DFT (r2SCAN) run on ZrNb2Al4 in I4/mmm, (112) facet finished: work function = 4.18 eV